GaWO4F (P4/nmm, tetragonal) was studied in r2SCAN meta-GGA, where its volume equals 13.1 Å³/atom.
ZrTaB4 (P6/mmm, hexagonal) (m/n superlattice, m = 2, n = 2) was studied in GAM, where its volume equals 9.2 Å³/atom.
Within r2SCAN meta-GGA, ScGaAl2N4 (Cm, monoclinic) is found to have a volume of 11.7 Å³/atom.
HfZr2 (P6/mmm, hexagonal) was studied in r2SCAN meta-GGA, where its volume equals 22.6 Å³/atom.